- Al9CaSr4 [R-3m], O(i) (q = 0) defect, 28-atom cell, chemical potentials of the pure elements: DFT-PBEsol E_form -4.4 eV
- RaGa2SiSe6 [P1], neutral Se vacancy (site 5 of 6), 30-atom cell: M06-SX computed largest energy gap near the Fermi level 3.244 eV, computed energy of the lowest unoccupied state relative to the highest occupied state 3.244 eV
- niobium oxydibromide, ultrathin sheet: DFT-r2SCAN electron affinity χ 4.8 eV
- ZrTiAs2 [P63mc], (11-20) surface, 7.4 Å film: DFT-HSE06 density of states within about 0.2 eV of the Fermi energy 0.508 states/eV per atom
- Nb2CN [Imm2]: RPA@r²SCAN excess enthalpy over a mechanical mixture of P-6m2 NbN and P-6m2 NbC -26.24 meV/atom
- Ta2TiTe4 [C2/m]: DFT-HSE06 net magnetic moment μ 0.2 μB per atom
- InAgLaSr, (110)-oriented slab, ca. 8 Å thick: DFT-HSE06 density of states within about 0.2 eV of the Fermi energy 0.626 states/eV per atom
- RuTi2 [Cmcm], V(Ru) (q = 0) defect, 36 atoms per supercell: HISS density of states within about 0.4 eV of the Fermi energy 0.511 states/eV per atom